Task: estimate the DFT-r2SCAN result for W at a substitutional site in bcc molybdenum (remark: the same calculation in PBEsol missed its lab check).
Answer: Ω_rel 0.3 Å3, slope of the defect formation energy versus biaxial strain in the (110) plane (tensile positive) -5 meV/% and strain derivative of the defect formation energy under uniaxial tension along [100] -2 meV/%

Task: estimate the scalar-relativistic r2SCAN result for an isolated pair of neutral Kr and Au atoms (lowest electronic state found, relative to the separate atoms) (remark: not checked against measurements).
Answer: interaction energy at a separation of 1.4 Å 41.26 eV, interaction energy at a separation of 1.5 Å 26.95 eV, interaction energy at a separation of 1.6 Å 17.54 eV, interaction energy at a separation of 1.8 Å 7.292 eV, interaction energy at a separation of 2 Å 2.943 eV and interaction energy at a separation of 2.2 Å 1.142 eV